DFT results

Task: estimate the PBEsol result for Sr₃SbBr₃ [Pm3̄m, no. 221].
Answer: static dielectric constant 11.0